Computed values

According to DFT (PBEsol), tetragonal MgFePd6 (P4/mmm) (biaxial ε∥ = +1%, (001) plane) has a cell volume per atom of 14.5 Å³ per atom.

According to HSE06 hybrid DFT, CsCd4Bi3 (P4/mmm) (+1.2% uniaxial strain along [110]) has a computed bandgap energy of 0.00 eV.

At the rev-vdW-DF2 level, NaNCO (R-3) shows a computed minimum vertical band gap of 4.761 eV.

According to r2SCAN meta-GGA, rhombohedral CsKInBi (R3m) has a B0 of 10 GPa.

At the r2SCAN meta-GGA level, trigonal Fe7Ni2 (P-3m1) shows a cell volume per atom of 11.6 Å³ per atom.

According to r2SCAN meta-GGA, tetragonal Gd4BiSbN4 (P4/mmm) has a B0 of 44 GPa.

At the HSE06 hybrid DFT level, monoclinic AgMnInTe3 (Cm) (↑↑↓) shows a magnetic moment per atom of 0.28 μ_B/atom.

According to DFT-LDA, monoclinic Ca5P8 (C2/m) (biaxial ε∥ = -1%, (001) plane) has a computed bandgap energy of 0.98 eV.

At the r2SCAN meta-GGA level, monoclinic Hf3VMoC5 (Cm) (keeping the Ti3VMoC5 lattice) shows an average nearest-neighbor distance of 2.098 Å and a mean distance between the hafnium site and the 6 closest atoms of 2.162 Å.

At the r2SCAN meta-GGA level, tetragonal GeSiC (I-4m2) (biaxial ε∥ = +3%, (001) plane) shows an ε⊥ (normal to the (001) plane) of -2.011 %.

According to MVS, monoclinic C2BiO3 (C2/m) (remark: doubtful) has a me* of 2.44 m₀.

According to DD-PBE0, monoclinic C5FeO5 (C2/c) (P = 1 GPa) has a computed bandgap energy of 6.59 eV.

At the rVV10 level, cubic WCu7 (Fm-3m) shows a cell volume per atom of 12.9 Å³ per atom.

At the DFT (PBEsol) level, Cs2PdH6 (Fm-3m) (on the lattice of Rb2PdH6) shows a computed bandgap energy of 3.08 eV.

According to HSE06 hybrid DFT, trigonal Nb10Ge7 (P-31m) has a formation enthalpy of -0.59 eV/atom.

According to DFT (PBEsol), cubic MnPtPdCu (F-43m) (remark: not the ground state) has a lowest optical phonon frequency at Γ (imaginary shown as negative) of 139.8 cm-1.

At the r2SCAN meta-GGA level, orthorhombic Hg2Ga3AlIn2 (Immm) (remark: doubtful: the k-mesh, or the interpolation on it, may be too coarse) shows an a of 4.153 Å, a unit-cell parameter b of 4.476 Å and a c of 19.05 Å.

At the HSE06 hybrid DFT level, triclinic Co2Cu2Ni (P-1) (ordered P-1 structure with 50% unlike-atom pairs) (remark: doubtful: it includes the strain energy of another functional's geometry) shows a formation enthalpy of 0.03 eV/atom.

According to DFT (PBEsol), orthorhombic VPdPt (Fddd) has a formation enthalpy of -0.46 eV/atom.

At the HSE06 hybrid DFT level, tetragonal Cs2NiBrCl5 (I4mm) (biaxial ε∥ = -1.2%, (001) plane) shows a cell volume per atom of 31.4 Å³ per atom.

At the r2SCAN+D3(BJ) level, monoclinic Zr2TiPtS8 (P2/m) shows a cell volume per atom of 20.8 Å³ per atom.

At the r2SCAN meta-GGA level, Pb3Sn2CdTe6 (C2/m) (remark: doubtful: the gap is so narrow that the bands may be inverted) shows a me* of 0.17 m₀.

At the DFT (PBEsol) level, monoclinic Bi2Te3O10 (C2/c) shows a me* of 2.89 m₀.

At the DFT (PBEsol) level, tetragonal Sc4ZrAu (P4/mmm) shows a mean density of states in a window of roughly ±0.2 eV centred on EF of 1.444 states/eV per atom, an arithmetic mean of the Voigt and Reuss shear moduli of 32.03 GPa, an aggregate Young's modulus Y (VRH) of 83.25 GPa, a single-crystal elastic constant C11 of 113.3 GPa, a single-crystal elastic constant C12 of 30.10 GPa and a single-crystal elastic constant C13 of 60.86 GPa.